DFT results

* SiS2, 2D sheet: HSEsol electron affinity 2.8 eV
* SnPbSeTe(11-20) surface (space group R3m), film thickness 4.4 Å: PBEsol electron affinity 3.6 eV